c-BN, complex formed by an O substitutional on N and a N vacancy, charge +1, spin 1/2, about Cs symmetry, nucleus: B with 3 N at 1.51 to 1.52 Å, 2.49 Å from the atom with the most spin, mean of 2 alike
functional: r2SCAN on HSE06 geometries
remark: this charge is never the stable one
e²qQ/h for ¹¹B: 2.62 MHz
site spin magnetisation (Voronoi-cell integration): 0.110 electrons

bare (110)-oriented NiAl surface, ordered monolayer of the alkyne C8H6 (R-C≡CH → RCC* + ½ H2, R = phenyl), 3.46 molecules per nm², 2 per cell
functional: rev-vdW-DF2
remark: this kind of calculation missed its lab check; such tilts were far too large
mean θ$_{tilt}$ (tail axis to surface normal): 24.5 °

thermal ALD of Ni on Ni(111) using NiCl$_{2}$ and H$_{2}$O, doses: 10 Pa for 2 s then 100 Pa for 10 s, with 5 s purges
functional: a mean-field microkinetic model on rev-vdW-DF2 (worse than guessing on published processes)
remark: this model missed its lab check; growth may be false or begin too cold, as the functionals may put it too far downhill; may miss an oxide, with no Hubbard U; no growth of Ni, with solid NiCl2 favoured; growth may be false, as a reactant would probably just condense
net per-cycle Ni growth at 200 °C: 0.00 atoms/nm²

SiGe (F-43m) with N replacing 0.926% of the Ge atoms (2.2×10²⁰ cm⁻³), ordered alloy, periodic array of neutral dopants, at the undoped r2SCAN lattice, site symmetry 3m, no spin-orbit coupling
functional: TASK on r2SCAN geometries
remark: not checked against measurements
energy of the L valley above the CBM (undoped): 0.541 eV

4H-SiC, complex formed by a Mg substitutional on Si and a Ti substitutional on Si, in its lowest form at each charge
functional: HSE06 hybrid DFT
remark: not checked against measurements
ε(-1/-2) − E$_{VBM}$ at ΔV/V = -1.5% (hydrostatic): 1.149 eV
ε(-1/-2) − E$_{VBM}$ at ΔV/V = +1.5% (hydrostatic): 1.132 eV
Fermi level above E$_{V}$ at which the stable charge state changes between -1 and -2, with -2% biaxial strain in the (001) plane: 1.132 eV
Fermi level above E$_{V}$ at which the stable charge state changes between -1 and -2, with +2% biaxial strain in the (001) plane: 1.004 eV
Fermi level above E$_{V}$ at which the stable charge state changes between -1 and -2, for the lowest-energy defect orientation at -1% strain under uniaxial stress along [100]: 1.091 eV
Fermi level above E$_{V}$ at which the stable charge state changes between -1 and -2, for the lowest-energy defect orientation at +1% strain under uniaxial stress along [100]: 1.121 eV

α-phase Al$_{2}$O$_{3}$(0001) surface after hydroxylation, with an areal density of bridging OH of 15.3 nm⁻², reaction O-H* + (O)2MoF4* → (O)3MoF3* + HF (later ligand exchange; following O-H* + MoF6 → O-MoF5* + HF and then O-H* + O-MoF5* → (O)2MoF4* + HF; the grafted Mo is bonded to two O and one OH of the surface), 1.37 nm² cell
functional: ωB97M-V//r2SCAN+rVV10
remark: r2SCAN+rVV10 missed its lab check on barriers; the path ends above the lowest product, and the step's own rise may be far lower
effective energy barrier including the desorption step (largest climb from any state to any later state): 0.94 eV

monoclinic HfO$_{2}$, complex formed by a N substitutional on O and a Ta substitutional on Hf, in its lowest form at each charge
functional: r2SCAN meta-GGA
remark: the pair may not be bound; the supercell may bias an open shell's anisotropy; not checked against measurements
dE_f/dε_∥ ((001) biaxial strain, tension positive, charge state +3, E$_{F}$ = E$_{VBM}$): 38 meV/%
formation energy change per unit tensile strain under [100] uniaxial stress, q = +3, E$_{F}$ at the valence band maximum: 53 meV/%

bare rutile TiO$_{2}$(110), ordered monolayer of the carboxylic acid C9H18O2 (R-COOH → RCOO* + H*, R = octyl, H* on a surface anion), 3.49 molecules per nm², 2 per cell
functional: rev-vdW-DF2
remark: this kind of calculation missed its lab check; sensitive to the slab's thickness; such changes were mostly too negative
coating-induced work function change Δφ from the vacuum level shift under flat-band conditions: -1.36 eV

Ge(100)-p(2×2) (clean, buckled dimers), Zr atom (in C9H17N2Zr; bonded to 2 N and 5 C, and to Ge of the surface) of the adsorbed product of the step ZrCp(NMe2)3 → Zr(C5H5)(NMe2)2* + NMe2*, coverage 0.78 per nm²
functional: PBEsol ΔSCF on r2SCAN+rVV10 geometries
remark: its lab check passed, but had no case like this; its calibration, in a metal, may not carry over; the product may have lower forms; less sure, as electrons probably drifted into a level that the hole pulls down; less sure for a transition metal in a compound
binding energy E$_{b}$ of the zirconium 3d5/2 level with respect to the vacuum level of the surface without adsorbates (calibrated to one measured line): 185.22 eV

atomic Cu adsorbed on Al/Cu-terminated η2-CuAl(001) (axes b < c < a)
functional: rev-vdW-DF2
remark: this method missed its lab check
formation energy relative to Cu(s): 0.56 eV

SiH$_{3}$CH$_{3}$* → CH$_{3}$* + SiH$_{3}$* on tetragonal WSi$_{2}$(112) (Si-terminated) with 4.0 N(CH$_{3}$)$_{2}$/nm² preadsorbed, 1.24 nm² cell
functional: rev-vdW-DF2
remark: this method missed its lab check on clean surfaces' barriers; the barrier may be too low, as DFT didn't follow the whole path
transition-state energy relative to the adsorbed reactant: 1.79 eV
reverse reaction barrier with respect to separately adsorbed products: 2.23 eV
apparent activation energy relative to the gas-phase reactant: 1.49 eV

amorphous In-Ga-Zn-O (In:Ga:Zn = 3:1:1), In atom (bonded to 6 O; 3.94 Å from the defect) at interstitial H (charge -1; as a hydroxyl; nearest metals Ga at 2.4 Å, Ga at 2.4 Å, In at 3.0 Å, In at 3.0 Å and Zn at 3.3 Å)
functional: r2SCAN meta-GGA
remark: not checked against measurements; a learned potential made the glass; metals trap two of the electrons, and in HSE06 such forms are almost never as stable as charge +1; includes a lasting rearrangement of the glass; without the cell's charged background, about 0.2 eV higher per unit of positive charge; with the core hole its sign may differ
ΔE$_{B}$(In 1s, initial state) with respect to the pristine-film In average: 0.32 eV
defect-induced initial-state shift in the In 1s binding energy of the same atom: 0.15 eV

the gas-phase oxidative addition Mo(CH2CHCHCH2)2 + NH3 → MoH(CH2CHCHCH2)2(NH2)
functional: r2SCAN-D4//ωB97X-D3(BJ)
remark: the same calculation in ωB97M-V missed its lab check on activation energies
Δ‡H at 298 K (triplet PES, referenced to separated reactants): 54.8 kJ mol⁻¹

RuAl(110) (clean surface), C atom (bonded to H, 2 C and Ru; C-C 1.42 to 1.43 Å, C-Ru 2.22 Å; one of 3 alike) of intact adsorbed Ru(EtCp)2, coverage 1.00 per nm²
functional: r2SCAN ΔSCF on r2SCAN+rVV10 geometries
remark: not checked against measurements; partly dissociated, with a bond stretched by over 18%; at best metastable, as a reacted form is lower; a charge-transfer final state, so the main line may lie higher
core-level C 1s binding-energy shift (relative to C bonded to H, 2 C and Ru in gaseous Ru(EtCp)2, a mean over 3 such atoms, after adding the adsorbate-free surface's work function): -0.23 eV
final-state (screening) part of the C 1s shift (relative to C bonded to H, 2 C and Ru in gaseous Ru(EtCp)2, a mean over 3 such atoms, after adding the adsorbate-free surface's work function): -2.10 eV

a Si vacancy near the interface of Si2N2O on Si(001), 5.0 Å into the Si from interface 2, at a site bonded to 4 Si
functional: HISS
remark: one site in one model; shallow levels aren't counted; a nearby site is lower; a lower state of another sort isn't counted; its rebonding leaves an atom further out short of a bond
equilibrium charge state at E$_{F}$ = E$_{VBM}$ of Si: 2 e
most stable charge state for a Fermi level at the Si conduction-band edge: -1 e

Ge-Ge bond cleavage in Ge(GeH$_{3}$)$_{2}$(OH)-GeH$_{3}$ (a cluster model of germanium) by NH$_{2}$O⁻ in aqueous solution, 3 further explicit waters, etchant at 1 mol/L, associative path
functional: ωB97M-V/C-PCM//B3LYP-D4
remark: this method missed its lab check; the change with temperature is unreliable; ωB97M-V's barriers for Ge and SiGe are far above those from measured etch rates
common logarithm of the transition-state theory (TST) rate per bond per second in 1 molar etchant at 80 °C: 1.6

saddle point for the gas-phase SiF4 + (CH3)2NNH2 → SiF3NHN(CH3)2 + HF protonolysis reaction, singlet pathway
functional: ωB97X-D3(BJ)
length of the breaking Si–F bond: 2.12 Å
Si-F Mayer bond order (breaking bond): 0.43
length of the breaking H–N bond: 1.28 Å
H-N Mayer bond order (breaking bond): 0.45
bond-forming Si···N distance: 1.81 Å
forming-bond Si-N Mayer BO: 0.94

aqueous cleavage of the Si-Si bond of SiH(OSiH3)2-SiH3 (a cluster model of silicon's native oxide) by OH⁻ with N(CH3)4⁺, 3 further explicit waters, etchant at 1 mol/L, its parts already together, associative path
functional: r2SCAN-D4/SMD//B3LYP-D4
remark: this method missed its lab check; the change with temperature is unreliable
decadic logarithm of the Eyring–Polanyi rate per bond in s⁻¹ at 80 °C with the pre-formed etchant complex at 1 mol dm⁻³: 7.1

bare ZrN(100), ordered monolayer of the carboxylic acid C11H5F17O2 (R-COOH → RCOO* + ½ H2, R = 1H,1H,2H,2H-perfluorodecyl), 3.18 molecules per nm², 2 per cell
functional: BEEF-vdW on rev-vdW-DF2 geometries
remark: this kind of calculation missed its lab check; such changes were mostly too negative
change in work function after coating (Δφ): 1.24 eV

gas-phase abstraction Pt(CH3)2(cod) + NH2 → Pt(cyclo[CH2CH2CHCHCH2CHCHCH])(CH3)2 + NH3, cod: 1,5-cyclooctadiene
functional: r2SCAN-D4//ωB97X-D3(BJ)
remark: the same calculation in ωB97M-V missed its lab check on activation energies
enthalpy of activation at 298 K (doublet pathway, from separated reactants): -9.0 kJ mol⁻¹

amorphous gallium zinc oxide with an atomic Ga:Zn ratio of 1:2, Ga atom (bonded to 4 O; 3.88 Å from the defect) at interstitial H (charge +1; as a hydroxyl; nearest metals Zn at 2.3 Å, Zn at 2.4 Å, Ga at 2.5 Å, Zn at 2.8 Å and Zn at 3.0 Å)
functional: r2SCAN meta-GGA
remark: such values missed their lab check; a learned potential made the glass
quadrupole interaction constant C_Q of the ⁷¹Ga nucleus: -18.1 MHz
η$_{Q}$: 0.79

gas-phase dissociative ionization e⁻ + YCl2(NHtBu) → YCl2⁺ + NHtBu + 2 e⁻
functional: CCSD(T)//ωB97X-D3(BJ)
remark: not checked against measurements
thermochemical reaction threshold ΔE(0 K): 10.83 eV

reaction of H$_{3}$O⁺(aq) with the TiO$_{2}$ model cluster Ti(OH)$_{2}$F-OTi(OH)$_{3}$ that hydrolyzes the Ti–O bond, 3 further explicit waters, etchant at 1 mol/L, hydrolysis
functional: PBE0-D3(BJ)/SMD//B3LYP-D4
remark: this method missed its lab check; the metal has fewer neighbors than in many solids, so may react far more easily than its film; the metal may hold too few waters; ωB97M-V's barriers on metals are below measured ones; forms with a further bridge, which can be much lower, were left out
activation free energy at 25 °C (largest rise from the reactants or any earlier minimum): 46.0 kJ mol⁻¹
common logarithm of the transition-state theory (TST) rate per bond per second in 1 molar etchant at 25 °C: 4.7

zinc-blende BAs, complex formed by a Si substitutional on B and H in an interstitial position, charge 0, C3v symmetry, local vibrational mode: the 4th highest of 4, mostly of atoms other than the defect's H, in a phonon gap
functional: r2SCAN meta-GGA
remark: its lab check passed, but had no case like this
change in harmonic wavenumber when one silicon-28 atom 1.53 Å from the defect's hydrogen is replaced by silicon-30: -9.1 cm-1